Calculated properties

compound; system; functional; remark; difference in gas-referenced transition-state energy between the covered and clean surfaces (covered − clean) [eV]
reaction Mo(CH2CHCH2)Cp(CO)2* + O* → Mo(CH2CHCH2)(CO)2* + cyclo[CH(O)CHCHCHCH]* on Mo(321) precovered with 10.8 O per nm²; slab area 1.67 × 10⁻¹⁴ cm² per cell; rev-vdW-DF2; "this method missed its lab check on clean surfaces' barriers; the barrier may be far too high, as the path may not begin at the reactant's lowest pose; the clean surface was searched harder than the layer; only an estimate, as no saddle converged; it binds differently on the clean surface; the clean surface's cell may differ in width; the clean surface's value is doubtful"; 6.19
surface reaction Ta(CH3)3Cl2_ad → Ta(CH2)(CH3)2Cl2_ad + H_ad on Si-terminated TaSi2(10-12) in the presence of 7.9 coadsorbed Cl per nm²; slab area 1.53 × 10⁻¹⁴ cm² per cell; RPBE//rev-vdW-DF2; "the surface itself rearranges; counts from the reactant's rearranged layer; the top may be too high, as its layer is in a higher form than the reactant's; may include a further rebuilding of the surface; it binds differently on the clean surface"; 2.02
RhH(PF3)4(ads) → RhH(PF3)3(ads) + PF3(ads) on H-covered Rh(111), initial H coverage 7.6 atoms nm⁻²; slab area 1.57 × 10⁻¹⁴ cm² per cell; rev-vdW-DF2; "this method missed its lab check on clean surfaces' barriers; it binds differently on the clean surface; the clean surface's value is doubtful"; -0.26
reaction Ru(C2H5)Cp(CO)2* → Ru(C2H5)Cp(CO)* + CO* on Ru(10-15) precovered with 4.1 C2H5 per nm²; slab area 1.69 × 10⁻¹⁴ cm² per cell; RPBE//rev-vdW-DF2; it binds differently on the clean surface; 2.02
reaction Ir(C2H4)2(Cp)* → Ir(C2H4)2* + (Cp)* on Ir(111) precovered with 5.6 NH per nm²; slab area 1.61 × 10⁻¹⁴ cm² per cell; RPBE//rev-vdW-DF2; "counts from the reactant's rearranged layer; the search may have missed a lower arrangement of the layer; a lower path, on which other bonds change too, may exist; the clean surface's value is doubtful; the saddle is mainly another motion than the bond's breaking; it binds differently on the clean surface"; 1.54
surface reaction Al(CH3)2Cl(ads) → Al(CH3)2(ads) + Cl(ads) on Al/Rh-terminated RhAl(110) initially covered with CH3 at 7.9 per nm²; slab area 1.01 × 10⁻¹⁴ cm² per cell; rev-vdW-DF2; "this method missed its lab check on clean surfaces' barriers; the saddle has no imaginary mode on a rigid slab; the layer rearranges into a higher form than its reference, and a lower one may exist; it binds differently on the clean surface"; 3.34
the reaction SiH2I2* → SiHI2* + H* on Si-terminated IrSi(011) (axes b < a < c) precovered with 2.5 CH2CHCH2 per nm²; 1.57 nm² cell; rev-vdW-DF2; "this method missed its lab check on clean surfaces' barriers; it binds differently on the clean surface"; 0.55
reaction SiCl* → Cl* + Si* on Si-terminated NiSi2(111) precovered with 15.6 Si per nm²; slab area 1.15 × 10⁻¹⁴ cm² per cell; optB88-vdW//rev-vdW-DF2; "the same calculation in rev-vdW-DF2 missed its lab check on clean surfaces' barriers; the barrier may be too high, as the path starts above the reactants' lowest state"; 0.86
surface reaction AlI3* → AlI2* + I* on NiAl (110), Al/Ni-terminated, carrying 3.7 Cp per nm² beforehand; slab area 1.64 × 10⁻¹⁴ cm² per cell; RPBE//rev-vdW-DF2; "the barrier may be too high, as the path starts above the reactants' lowest state; the saddle has no imaginary mode on a rigid slab; it binds differently on the clean surface; the clean surface's cell may differ in width; the clean surface's value is doubtful"; 2.44
reaction Cu(Me-amd)* → Cu(CH3NC(CH3)NCH2)* + H* on Al-terminated θ-CuAl2(001) precovered with 21.9 Cu per nm²; 1.46 nm² cell, Me-amd: N,N'-dimethylacetamidinate; RPBE//rev-vdW-DF2; "the layer has a lower arrangement that the search missed; the surface itself rearranges; counts from the reactant's rearranged layer; the top may be too high, as its layer is in a higher form than the reactant's; the layer is metastable; the clean surface was searched harder than the layer; the clean surface's value is doubtful"; 0.86
HCN* → CH* + N* on Si-terminated tetragonal WSi2(112) with 12.1 N/nm² preadsorbed; slab area 1.24 × 10⁻¹⁴ cm² per cell; optB88-vdW//rev-vdW-DF2; "the same calculation in rev-vdW-DF2 missed its lab check on clean surfaces' barriers; the layer has a lower arrangement that the search missed; the barrier may be too high, as the path starts above the reactants' lowest state; the saddle has no imaginary mode on a rigid slab; the surface itself rearranges; counts from the reactant's rearranged layer; the top may be too high, as its layer is in a higher form than the reactant's; may include a further rebuilding of the surface; a lower path, on which other bonds change too, may exist; the barrier may be too low, as DFT didn't follow the whole path"; 0.28
reaction H2* → 2 H* on Al-terminated γ-TiAl(110) precovered with 4.4 N(CH3)2 per nm²; slab area 1.37 × 10⁻¹⁴ cm² per cell; rev-vdW-DF2; "this method missed its lab check on clean surfaces' barriers; the saddle is mainly another motion than the bond's breaking; it binds differently on the clean surface"; -0.31
SiH3CH3(ads) → SiH2CH3(ads) + H(ads) on TiSi2(111) (C54 phase, Si termination, F precoverage 15.4 nm⁻²); slab area 1.36 × 10⁻¹⁴ cm² per cell; RPBE//rev-vdW-DF2; "the layer has a lower arrangement that the search missed; the surface itself rearranges; counts from the reactant's rearranged layer; the top may be too high, as its layer is in a higher form than the reactant's; may include a further rebuilding of the surface; it binds differently on the clean surface; the clean surface's value is doubtful"; 2.77
reaction SiH3N(CH3)2* → N(CH3)2* + SiH3* on Si-terminated tetragonal MoSi2(112) precovered with 4.0 N(CH3)2 per nm²; slab area 1.24 × 10⁻¹⁴ cm² per cell; r²SCAN+rVV10//rev-vdW-DF2; "the same calculation in rev-vdW-DF2 missed its lab check on clean surfaces' barriers; the surface itself rearranges; DFT didn't follow the whole path; it binds differently on the clean surface"; 2.03
cleavage of AlH(CH3)2* into Al(CH3)2* and H* on the (111) face of Al/Sc-terminated Al3Sc predosed with 2.5 acac per square nanometre; 2.03 nm² cell, acac: acetylacetonate; optB88-vdW//rev-vdW-DF2; "the same calculation in rev-vdW-DF2 missed its lab check on clean surfaces' barriers; the layer rearranges into a higher form than its reference, and a lower one may exist; the clean surface was searched harder than the layer; it binds differently on the clean surface; the clean surface's cell may differ in width"; 0.49
elementary step Co(CH2CHCH2)(CO)3* → Co(CO)3* + CH2CHCH2* over the Si termination of CoSi2(111) covered by an additional 16.1 Si atoms per nm²; slab area 1.49 × 10⁻¹⁴ cm² per cell; optB88-vdW//rev-vdW-DF2; "the same calculation in rev-vdW-DF2 missed its lab check on clean surfaces' barriers; it binds differently on the clean surface; the clean surface's value is doubtful"; -0.06
elementary step Si2Cl6* → SiCl2SiCl3* + Cl* on the Si termination of NbSi2(10-12) at 5.2 nm⁻² Br precoverage; 1.53 nm² surface supercell; RPBE//rev-vdW-DF2; "DFT didn't follow the whole path; it binds differently on the clean surface"; 0.93
surface reaction SiH4* → SiH3* + H* on CoSi (100), Co/Si-terminated, carrying 1.9 EtCp per nm² beforehand; slab area 1.56 × 10⁻¹⁴ cm² per cell; optB88-vdW//rev-vdW-DF2; "the same calculation in rev-vdW-DF2 missed its lab check on clean surfaces' barriers; the saddle has no imaginary mode on a rigid slab; the saddle is mainly another motion than the bond's breaking; the clean surface's value is doubtful; the clean surface's cell may differ in width"; -0.17
the reaction SiH3Cl* → SiH2Cl* + H* on Si-terminated Mo3Si(110) precovered with 5.9 I per nm²; 1.35 nm² cell; r²SCAN+rVV10//rev-vdW-DF2; "the same calculation in rev-vdW-DF2 missed its lab check on clean surfaces' barriers; the layer rearranges into a higher form than its reference, and a lower one may exist; getting through the layer probably has a higher barrier; it binds differently on the clean surface"; 1.97
the reaction RhF6* → RhF5* + F* on Si-terminated MnP-type RhSi(011) (axes b < a < c) precovered with 12.6 H per nm²; 1.58 nm² cell; r²SCAN+rVV10//rev-vdW-DF2; the same calculation in rev-vdW-DF2 missed its lab check on clean surfaces' barriers; 1.07
surface reaction C2H5_ad → CH3CH_ad + H_ad on Al-terminated Al3Ti(110) in the presence of 10.7 coadsorbed C per nm²; slab area 1.4 × 10⁻¹⁴ cm² per cell; optB88-vdW//rev-vdW-DF2; "the same calculation in rev-vdW-DF2 missed its lab check on clean surfaces' barriers; the layer has a lower arrangement that the search missed; the barrier may be too high, as the path starts above the reactants' lowest state; the surface itself rearranges; counts from the reactant's rearranged layer; the top may be too high, as its layer is in a higher form than the reactant's; may include a further rebuilding of the surface"; -0.28
dissociation of adsorbed Si2H6 into adsorbed SiH3SiH2 and adsorbed H on the Si-terminated (011) surface of PtSi (b < a < c setting) precovered with 5.1 F per nm²; slab area 1.58 × 10⁻¹⁴ cm² per cell; optB88-vdW//rev-vdW-DF2; "the same calculation in rev-vdW-DF2 missed its lab check on clean surfaces' barriers; it binds differently on the clean surface"; 0.05
dissociation of adsorbed Ni(CH2CHCH2)2 into adsorbed Ni(CH2CHCH2)(CH2CHCH) and adsorbed H on Ni-terminated δ-Ni2Si(100), axes ordered b < a < c, at a N(CH3)2 precoverage of 2.9 nm⁻²; slab area 1.05 × 10⁻¹⁴ cm² per cell; rev-vdW-DF2; "this method missed its lab check on clean surfaces' barriers; the layer rearranges into a higher form than its reference, and a lower one may exist; it binds differently on the clean surface"; 1.59
surface reaction SiH3CH3* → SiH2CH3* + H* on NiSi (111), Ni/Si-terminated, carrying 1.9 Cp per nm² beforehand; slab area 1.54 × 10⁻¹⁴ cm² per cell; r²SCAN+rVV10//rev-vdW-DF2; "the same calculation in rev-vdW-DF2 missed its lab check on clean surfaces' barriers; the clean surface's cell may differ in width"; 0.06